* SrCaPd2Si2 in P4mm: r2SCAN DOS within ~0.2 eV of EF 0.585 states/eV per atom, intraband plasma frequency ωp (isotropic average) 4.314 eV, in-plane Drude plasma frequency 4.974 eV, unscreened plasma frequency along c 2.518 eV, directionally averaged resistivity–mean free path product 13.58 10⁻¹⁶ Ω m², ρλ figure of merit for basal-plane transport 10.29 10⁻¹⁶ Ω m²
* Ni3SnN in Pm-3m: PBEsol DOS within ~0.2 eV of EF 0.724 states/eV per atom
* AlCuPt2Co2 in No. 99: TPSS DOS within ~0.2 eV of EF 0.769 states/eV per atom, degree of spin polarisation around EF -44.54 %, highest spin magnetic moment among all atomic sites 1.942 μB
* RuNi2Mo in No. 123: BEEF-vdW DOS within ~0.2 eV of EF 1.667 states/eV per atom, average Fermi velocity 2.467 10⁵ m/s
* SnInCu2Ag2 in No. 107, same cell size and shape as Pd2Cu2InSn: r2SCAN DOS within ~0.2 eV of EF 0.282 states/eV per atom
* Sn2CuAu2Co in No. 71, +0.75% [100] uniaxial strain: TASK (remark: not the ground state; doubtful: the run may have ended in a false, metastable or unconverged electronic or spin state) DOS within ~0.2 eV of EF 0.536 states/eV per atom, degree of spin polarisation around EF -49.23 %, highest spin magnetic moment among all atomic sites 1.666 μB
* NiPdAg4 in Pmmm, on the lattice of PtPdAg4: WC DOS within ~0.2 eV of EF 0.531 states/eV per atom
* CrNi5 in Cmmm: PBEsol+SOC DOS within ~0.2 eV of EF 1.473 states/eV per atom, highest spin magnetic moment among all atomic sites 1.247 μB, largest magnitude of the atomic orbital moment μL 0.008 μB
* La4NAsSb2 in P2/m: HISS+SOC DOS within ~0.2 eV of EF 0.084 states/eV per atom
* ZrLiAg in P4/nmm: vdW-DF DOS within ~0.2 eV of EF 0.425 states/eV per atom
* CdSrSi in No. 194, same cell size and shape as SrAgSi: PBEsol DOS within ~0.2 eV of EF 0.337 states/eV per atom, intraband plasma frequency ωp (isotropic average) 2.844 eV, in-plane Drude plasma frequency 3.307 eV, unscreened plasma frequency along c 1.548 eV, directionally averaged resistivity–mean free path product 32.14 10⁻¹⁶ Ω m², ρλ figure of merit for basal-plane transport 24.79 10⁻¹⁶ Ω m²
* InAg2 in No. 71: r2SCAN DOS within ~0.2 eV of EF 0.271 states/eV per atom, intraband plasma frequency ωp (isotropic average) 8.328 eV, directionally averaged resistivity–mean free path product 10.05 10⁻¹⁶ Ω m²